Relaxed structures from a DFT study of Mg at the Σ11 (113)[1-10] symmetric tilt grain boundary in fcc Al

They can include metastable forms and reference structures, such as a clean host or a free molecule. Learned potentials proposed many of the starting structures, and made any amorphous part.

A bicrystal and its third vector (Al153Mg), relaxed in r2SCAN:
154
Lattice="9.8863 4.6841 0.001 0 9.3683 -0.0001 0.003 -0.0004 26.9042" pbc="T T T"
Al 2.122 2.369 -0.001
Al 4.946 2.368 -0.001
Al 0.709 7.051 -0.002
Al 3.534 7.051 -0.001
Al 6.359 7.05 -0.001
Al 9.184 7.052 -0.001
Al 7.771 11.735 -0.001
Al 2.121 4.905 1.331
Al 4.946 4.904 1.332
Al 7.77 4.904 1.332
Al 0.709 9.589 1.332
Al 3.534 9.589 1.332
Al 6.359 9.588 1.332
Al 9.183 9.588 1.332
Al 0.709 2.766 2.465
Al 3.534 2.766 2.466
Al 2.121 7.45 2.464
Al 4.946 7.45 2.466
Al 7.771 7.45 2.465
Al 6.359 12.134 2.465
Al 9.183 12.134 2.466
Al 0.709 5.33 3.715
Al 3.534 5.33 3.716
Al 6.358 5.329 3.715
Al 9.182 5.328 3.715
Al 2.121 10.013 3.714
Al 4.946 10.012 3.715
Al 7.771 10.013 3.715
Al 2.121 3.193 4.893
Al 4.947 3.193 4.893
Al 0.708 7.876 4.892
Al 3.534 7.876 4.893
Al 6.358 7.877 4.892
Al 9.182 7.877 4.892
Al 7.771 12.562 4.892
Al 0.708 1.063 6.12
Al 2.121 5.749 6.124
Al 4.945 5.749 6.122
Al 7.769 5.748 6.121
Al 3.535 10.431 6.121
Al 6.361 10.432 6.12
Al 9.184 10.433 6.122
Al 0.708 3.618 7.31
Al 3.534 3.618 7.311
Al 6.359 3.618 7.31
Al 2.121 8.3 7.31
Al 4.946 8.3 7.309
Al 7.77 8.303 7.311
Al 9.182 12.984 7.309
Al 2.121 1.486 8.534
Al 0.71 6.171 8.539
Al 3.533 6.171 8.54
Al 6.357 6.175 8.54
Al 9.178 6.172 8.534
Al 4.951 10.856 8.534
Al 7.772 10.859 8.54
Al 2.121 4.033 9.723
Al 4.949 4.04 9.717
Al 7.771 4.04 9.721
Al 0.705 8.716 9.713
Al 3.537 8.715 9.714
Al 6.357 8.724 9.721
Al 9.179 8.724 9.718
Al 0.697 1.909 10.946
Al 3.548 1.909 10.944
Al 2.122 6.59 10.965
Al 4.948 6.605 10.973
Al 7.764 6.604 10.967
Al 6.366 11.289 10.967
Al 9.182 11.288 10.973
Al 0.689 4.471 12.105
Al 3.552 4.472 12.104
Al 6.37 4.469 12.111
Al 9.187 4.468 12.114
Al 2.12 9.102 12.093
Al 4.939 9.153 12.115
Al 7.756 9.153 12.112
Al 0.715 6.992 13.449
Al 3.54 6.992 13.45
Al 6.348 7.003 13.45
Al 5.006 11.698 13.45
Al 7.792 11.687 13.45
Mg 2.127 2.287 13.45
Al 9.134 7.014 13.45
Al 0.701 4.472 14.795
Al 3.565 4.471 14.795
Al 6.383 4.47 14.789
Al 9.202 4.47 14.786
Al 2.134 9.103 14.806
Al 4.954 9.154 14.786
Al 7.771 9.154 14.79
Al 2.132 6.59 15.935
Al 4.958 6.605 15.928
Al 7.773 6.605 15.933
Al 6.376 11.29 15.933
Al 9.192 11.29 15.928
Al 0.706 1.91 15.957
Al 3.557 1.91 15.955
Al 2.133 4.034 17.178
Al 4.961 4.04 17.183
Al 7.783 4.041 17.18
Al 0.717 8.716 17.186
Al 3.549 8.716 17.188
Al 6.369 8.725 17.181
Al 9.191 8.725 17.184
Al 2.132 1.487 18.367
Al 0.72 6.172 18.36
Al 3.543 6.171 18.361
Al 6.368 6.176 18.361
Al 9.188 6.173 18.367
Al 4.962 10.857 18.367
Al 7.782 10.86 18.361
Al 0.718 3.618 19.589
Al 3.544 3.618 19.59
Al 6.369 3.618 19.591
Al 2.131 8.3 19.589
Al 4.956 8.301 19.592
Al 7.779 8.303 19.591
Al 9.192 12.984 19.592
Al 0.717 1.063 20.781
Al 2.131 5.749 20.778
Al 4.954 5.749 20.779
Al 7.777 5.748 20.781
Al 3.544 10.431 20.781
Al 6.37 10.432 20.781
Al 9.193 10.433 20.779
Al 2.13 3.193 22.009
Al 4.955 3.192 22.009
Al 0.717 7.875 22.007
Al 3.543 7.875 22.008
Al 6.366 7.877 22.009
Al 9.19 7.876 22.009
Al 7.779 12.561 22.009
Al 0.717 5.329 23.185
Al 3.541 5.329 23.186
Al 6.366 5.329 23.186
Al 9.19 5.328 23.187
Al 2.129 10.012 23.187
Al 4.954 10.012 23.187
Al 7.779 10.013 23.186
Al 0.716 2.766 24.435
Al 3.541 2.766 24.436
Al 2.129 7.449 24.436
Al 4.953 7.449 24.436
Al 7.778 7.449 24.437
Al 6.366 12.133 24.438
Al 9.191 12.133 24.436
Al 2.128 4.905 25.571
Al 4.953 4.903 25.57
Al 7.777 4.903 25.57
Al 0.716 9.588 25.57
Al 3.541 9.588 25.57
Al 6.366 9.588 25.57
Al 9.19 9.588 25.57

A bicrystal and its third vector (Al65Mg), relaxed in r2SCAN:
66
Lattice="4.237 4.6841 -0.0001 -4.237 4.6841 0.0005 -0.0018 0.001 26.9849" pbc="T T T"
Al -0.705 2.35 0
Al 2.121 2.351 0
Al 0.709 7.035 0
Al -3.531 4.883 1.337
Al -0.707 4.883 1.337
Al 2.118 4.885 1.337
Al -2.118 2.75 2.468
Al 0.706 2.75 2.471
Al -0.705 7.434 2.471
Al -2.119 5.317 3.722
Al 0.707 5.318 3.72
Al 3.529 5.318 3.72
Al -0.706 3.187 4.899
Al 2.119 3.187 4.903
Al 0.706 7.871 4.899
Al 0.706 1.063 6.129
Al -0.706 5.747 6.129
Al 2.118 5.748 6.127
Al -2.119 3.624 7.326
Al 0.707 3.624 7.327
Al -0.707 8.308 7.327
Al -0.71 1.497 8.548
Al 0.71 6.182 8.548
Al -2.118 6.184 8.552
Al -3.532 4.053 9.731
Al -0.706 4.053 9.731
Al 2.118 4.053 9.742
Al 0.698 1.935 10.972
Al -0.698 6.619 10.972
Al 2.119 6.611 10.979
Al -2.118 4.455 12.119
Al 0.688 4.501 12.136
Al 3.549 4.502 12.135
Al -0.738 2.343 13.493
Mg -2.118 7.003 13.493
Al 0.74 7.027 13.492
Al 0.689 4.502 14.85
Al 3.551 4.502 14.849
Al -2.117 4.455 14.867
Al 0.699 1.936 16.013
Al -0.697 6.62 16.013
Al 2.119 6.611 16.006
Al 2.12 4.054 17.243
Al -3.53 4.053 17.255
Al -0.704 4.053 17.255
Al -0.708 1.498 18.438
Al -2.117 6.185 18.434
Al 0.711 6.182 18.437
Al -2.117 3.625 19.659
Al 0.708 3.625 19.658
Al -0.706 8.309 19.659
Al 0.707 1.064 20.856
Al -0.705 5.749 20.856
Al 2.12 5.749 20.858
Al -0.705 3.188 22.086
Al 2.12 3.189 22.083
Al 0.707 7.872 22.086
Al -2.117 5.318 23.264
Al 0.709 5.32 23.265
Al 3.531 5.32 23.265
Al -2.118 2.751 24.517
Al 0.707 2.752 24.515
Al -0.705 7.436 24.515
Al -3.529 4.885 25.649
Al -0.705 4.885 25.648
Al 2.12 4.887 25.648

A bicrystal and its third vector (Al21Mg), relaxed in r2SCAN:
{"group": "Amm2", "cell": {"a": 27.195, "b": 2.825, "c": 9.368}, "sites": [["Al", "2a", 0, 0, 0.9968], ["Al", "4c", 0.0492, 0, 0.726], ["Al", "4c", 0.091, 0, 0.4537], ["Al", "4c", 0.137, 0, 0.1812], ["Al", "4c", 0.1804, 0, 0.9088], ["Al", "4c", 0.2255, 0, 0.6356], ["Al", "4c", 0.2697, 0, 0.3624], ["Al", "4c", 0.3147, 0, 0.0895], ["Al", "4c", 0.3584, 0, 0.8178], ["Al", "4c", 0.4039, 0, 0.5453], ["Al", "4c", 0.4475, 0, 0.2722], ["Mg", "2b", 0.5, 0, 0.002]]}
